* a-Si3N4 with coverages of 4.3 nm⁻² for F and 4.3 nm⁻² for NH, etch step (*N)SiF3 + FNO(g) → *N(NO) + SiF4(g) (FNO breaking the last Si-N back bond; once the site has reacted with 2 HF), scission of the 1.67 Å bond at the Si with starting bonds Si-F 1.57, 1.58, 1.58 Å and Si-N 1.67 Å, in-plane cell area 1.16 nm²: transition-state theory on rev-vdW-DF2//r²SCAN+rVV10 (remark: r2SCAN+rVV10 missed its lab check on barriers; a lower path may exist; its edge-sharing tetrahedra may be unusually reactive; one patch of a glass that a learned potential made; one site of one small amorphous model; the surface is metastable, as it has a lower form) log10 of the rate of crossing the barrier in s⁻¹ (from the gas at 1 Torr, per free site, 25 °C) -1.1, log10 of the rate of crossing the barrier in s⁻¹ (from the gas at 1 Torr, per free site, 250 °C) -0.3, log10 of the rate of crossing the barrier in s⁻¹ (from the gas at 1 Torr, per free site, 600 °C) 0.3, log10 of the rate constant of crossing the barrier in s⁻¹ (from the adsorbed state, 25 °C) 3.4, log10 of the rate constant of crossing the barrier in s⁻¹ (from the adsorbed state, 250 °C) 6.8, log10 of the rate constant of crossing the barrier in s⁻¹ (from the adsorbed state, 600 °C) 8.6